(110)Si/SiO2 structure, Si atom (bonded to 1 O at 1.66 Å and 3 Si at 2.32 to 2.35 Å; 4.9 Å from the defect's centre; 1.1 Å into the Si from the interface) at interstitial H (charge -1; 0.3 Å into the Si from the interface) in a stack by HSE06 (remark: one small model of the interface) -> ground-state intrinsic atomic orbital (IAO) charge on the silicon atom 0.52 e